Crystal & Symmetry & Method & Remark & Magnetic moment [μB per atom] \\
\hline
monoclinic Bi$_{2}$Cd$_{2}$Mg & C2/c, monoclinic & PBEsol & - & 0.00 \\
tetragonal Ga$_{2}$Te$_{5}$ & I4/m, tetragonal & r2SCAN+rVV10 & - & 0.00 \\
AcAgSe2 & I4/mcm & r2SCAN+rVV10 & - & 0.00 \\
SrMnO(BO3) & Pnma & r2SCAN+U+rVV10 & - & 0.00 \\
cubic TaAlO$_{4}$ & F-43m, cubic & r²SCAN & - & 0.00 \\
tetragonal SrF & P4/mmm, tetragonal & PBE & - & 0.00 \\
rhombohedral ScHoS$_{2}$ & R-3m, rhombohedral & PBE & 4f moments left out & 0.00 \\
Heusler AlZrPd$_{2}$ & Fm-3m, cubic & r²SCAN & - & 0.00 \\
trigonal ZnOHF & P3m1, trigonal & r2SCAN+rVV10 & - & 0.00 \\
tetragonal Sr$_{2}$Cs$_{3}$Cl$_{7}$ & I4/mmm, tetragonal & r²SCAN & - & 0.00 \\
orthorhombic HgAs$_{2}$ & Pna2$_{1}$, orthorhombic & r2SCAN+rVV10 & - & 0.00 \\
rhombohedral CoO$_{2}$H & R3m, rhombohedral & r2SCAN+U+rVV10 & - & 0.00 \\
MnCrTe2Br & Pnma & r2SCAN+rVV10 & - & 1.60 \\
tetragonal In$_{2}$BeTe$_{4}$ & I-4, tetragonal & r²SCAN & - & 0.00 \\
tetragonal FeS & I-4m2, tetragonal & r2SCAN+rVV10 & - & 0.00 \\
NaFeCoAs2 & P4/nmm & r²SCAN & - & 0.07 \\
trigonal CrLi$_{3}$F$_{6}$ & P-31m, trigonal & r2SCAN+U & the magnetic order is undecided & 0.30 \\
orthorhombic BiLaO$_{2}$Te & Cmcm, orthorhombic & r2SCAN+rVV10 & - & 0.00 \\
orthorhombic GaPtCa & Pnma, orthorhombic & PBE & - & 0.00 \\
Na2Tl4(CO3)3 & Cm & r²SCAN & - & 0.00 \\
tetragonal ThLa$_{4}$P$_{3}$S$_{2}$ & I4/mmm, tetragonal & r²SCAN & - & 0.00 \\
tetragonal Gd$_{4}$CBi$_{2}$ & I4/mmm, tetragonal & r²SCAN & - & 4.28 \\
orthorhombic FeNaS$_{2}$ & Pbca, orthorhombic & r²SCAN & - & 0.00 \\
monoclinic PdO$_{2}$H$_{2}$ & C2, monoclinic & r²SCAN & - & 0.00 \\
orthorhombic IrZrHf & Fmmm, orthorhombic & r²SCAN & - & 0.00 \\
tetragonal FeCa$_{2}$LiN$_{2}$ & P4$_{2}$/mcm, tetragonal & HSE06 & - & 0.00 \\
Gd2CBr2 & R-3m & r2SCAN+rVV10 & - & 2.80 \\
Cs3RbTe4 & Pm & r2SCAN+rVV10 & - & 0.00 \\
monoclinic Rb$_{4}$C$_{5}$O$_{10}$ & P2/m, monoclinic & r²SCAN & - & 0.00 \\
tetragonal RuMg$_{3}$ & P4/mmm, tetragonal & r²SCAN & - & 0.00 \\
rhombohedral In$_{3}$Ni$_{4}$MnLi$_{2}$ & R3m, rhombohedral & r²SCAN & - & 0.50 \\
hexagonal Ru$_{11}$Hf & P-62m, hexagonal & r²SCAN & - & 0.00 \\